Simulation summary

La₂PdPtGa₂N₂ [No. 11]
functional: SCAN+rVV10
density of states within about 0.4 eV of the Fermi level: 0.315 states/eV per atom